First-principles data

r2SCAN ΔSCF on r2SCAN+rVV10 geometries run on clean (110) surface of RuAl, surface Ru atom (bonded to H, 6 Al and 4 Ru; level with the adsorbate-free surface's top heavy atom; one of 2 alike) beside reacted SiH2Cl2 (split into ClSi (on Ru), 2 × H (on Ru) and Cl (on Al and Ru)), coverage 1.00 per nm² (remark: its lab check passed, but had no case like this; other products may be lower) finished: core-level Ru 3d5/2 binding-energy shift (relative to the substrate's own line) = -0.05 eV, initial-state part of the Ru 3d5/2 shift (relative to the substrate's own line) = 0.04 eV, final-state (screening) part of the Ru 3d5/2 shift (relative to the substrate's own line) = -0.09 eV